At the optB86b-vdW level, a 5-layer stack of WS2 in AbA BaB AcA CaC AcA stacking (stacking listed bottom to top, anions in uppercase) (remark: not checked against measurements) shows a site-averaged electrostatic potential difference φ_2 − φ_1 (layers indexed bottom to top) of 7.3 mV, a site-averaged electrostatic potential difference φ_3 − φ_2 (layers indexed bottom to top) of -56.8 mV, a site-averaged electrostatic potential difference φ_4 − φ_3 (layers indexed bottom to top) of -0.8 mV and a site-averaged electrostatic potential difference φ_5 − φ_4 (layers indexed bottom to top) of -7.1 mV.
At the rev-vdW-DF2 level, a 3-layer stack of BN in Ab Ca Ac stacking (stacking listed bottom to top, anions in uppercase) (remark: not checked against measurements) shows a site-averaged electrostatic potential difference φ_2 − φ_1 (layers indexed bottom to top) of -106.3 mV and a site-averaged electrostatic potential difference φ_3 − φ_2 (layers indexed bottom to top) of -29.1 mV.